Simulation summary

compound; symmetry; case; functional; remark; conduction band minimum below the vacuum level [eV]; experiment
berthierite (FeSb2S4); -; (1 0 2) surface plane, outermost layer Sb, subsurface S, from the bulk band edges; HSE06; -; 3.83; -
monoclinic Tm2OS2(0 0 1); #14; outermost layer S, subsurface S and O, from the bulk band edges; HSE06; 4f levels left out; 3.18; -
triclinic MgRu2O8(1 1 2); #1; outermost layer half a plane of O, subsurface O, from the bulk band edges; r²SCAN+rVV10; -; 6.35; -
BaSrCu2O4; Amm2; (001) surface, ending in O over Ba, from the bulk band edges; r2SCAN; -; 1.31; -
tetragonal BaLa2MnS5(1 1 2); #140; outermost layer half a plane of Mn2S2, subsurface S, from the bulk band edges; r2SCAN; -; 3.63; -
tetragonal SrBiSe2F(1 1 2); #129; outermost layer SrSe, subsurface Bi, from the bulk band edges; HSE06; -; 3.86; -
orthorhombic ordered Ba0.75Ca0.25O(1 0 0); #38; outermost layer Ba2O2, subsurface BaCaO2, from the bulk band edges; HSE06; -; -0.44; -
antifluorite rubidium monoxide(1 1 1); -; outermost layer Rb, subsurface O, from the bulk band edges; HSE06; The ionisation energy lies outside the usual range, so it may be wrong; -0.61; -
Li6Nb2O7; P-1; (1-20) surface, ending in Li over Li4Nb2O7, from the bulk band edges; HSE06; -; 1.73; -
orthorhombic CsCu5Se3(1 0 1); #51; outermost layer Cu, subsurface Se, from the bulk band edges; HSE06; -; 3.22; -
IrSiSe; P21/c; (010) surface, ending in Si over Se, from the bulk band edges; HSE06; -; 4.43; -
monoclinic RbNaTiO3(1 0 -1); #15; outermost layer O, subsurface RbNaTiO, from the bulk band edges; HSE06; -; 0.84; -
rhombohedral Mg3IrO6(11-20); #148; outermost layer half a plane of Mg, subsurface O, from the bulk band edges; r2SCAN; -; 5.15; -
cubic WN2 (tungsten dinitride); #227; (1 1 1) surface plane, outermost layer half a plane of N, subsurface W, from the bulk band edges; HSE06; -; 5.07; -
monoclinic C16H14CaN2O4(0 1 0); #15; outermost layer 2 O, subsurface 2 H and 2 H, from the bulk band edges; r²SCAN+rVV10; -; 3.58; -
Ba3AlAs3; Cmce; (201) surface, ending in Ba over As, Ba, As, Al, Ba, As and Ba, from the bulk band edges; r²SCAN+rVV10; -; 2.07; -
triclinic ordered Hf0.875Zr0.125O2(0 0 1); #1; outermost layer 2 O, subsurface 2 O, 2 Hf, 2 Hf, 2 O, 2 O, 2 O, 2 O and HfZr, from the bulk band edges; HSE06; -; 2.88; -
rhombohedral Ba2ZnTeO6(0001); #166; outermost layer half a plane of Zn, subsurface BaO3, from the bulk band edges; HSE06; -; 0.82; -
trigonal lanthanum trifluoride(10-10); -; outermost layer F, subsurface LaF, F and F, from the bulk band edges; HSE06; -; -0.65; -
βI-lithium cobalt silicate(2 1 0); -; outermost layer 2 Li, subsurface 2 O, from the bulk band edges; r²SCAN+U; -; 1.33; -
tetragonal TiSn2O6(1 0 1); #136; outermost layer O, subsurface SnO, from the bulk band edges; HSE06; -; 4.62; -
monoclinic Sr3PdIrO6(1 1 0); #15; outermost layer Pd, subsurface O, from the bulk band edges; r2SCAN; -; 3.59; -
paraelectric hexagonal YMO(10-10); -; outermost layer MnO2, subsurface Y2O2, from the bulk band edges; r²SCAN+U; -; 3.93; -
wurtzite aluminum antimonide(10-10); #186; outermost layer AlSb, subsurface AlSb, from the bulk band edges; r²SCAN+rVV10; -; 3.59; AlSb (zincblende, F-43m): electron affinity = 3.65 eV
RhSbS; P213; (110) surface, ending in S over Rh, from the bulk band edges; r2SCAN; -; 4.23; -
chalcopyrite ZnGeSb2(0 0 1); #122; outermost layer half a plane of Sb, subsurface ZnGe, from the bulk band edges; HSE06; -; 4.19; -
orthorhombic Sr5In2P6(1 1 0); #55; outermost layer half a plane of Sr, subsurface In, from the bulk band edges; HSE06; -; 2.26; -
Na4CdP2; R-3m; (10-14) surface, ending in Na (out of NaP) over P (out of NaP) and Na, from the bulk band edges; HSE06; -; 1.96; -
triclinic C12H36AgBiI12N4(-1 1 1); #2; outermost layer H (out of C2NH), subsurface half a plane of C2H6I2, H, H, HI, C2N (out of C2NH) and C, from the bulk band edges; r²SCAN+rVV10; -; 2.87; -
orthorhombic LaSb3O9(1 1 0); #63; outermost layer half a plane of O, subsurface half a plane of Sb, half a plane of O and 2 O, from the bulk band edges; r2SCAN; -; 5.13; -
niobium trisulfide-I(1 0 -2); #2; outermost layer S, subsurface half a plane of S, S, S, half a plane of Nb, S, S, S, half a plane of S and S, from the bulk band edges; HSE06; -; 4.06; -
monoclinic Lu2Si2O7 (lutetium pyrosilicate); #14; (0 0 1) surface plane, outermost layer half a plane of O, subsurface Si, O, Lu, O, O, O, Lu, O, Si and 2 O, from the bulk band edges; HSE06; -; 1.76; -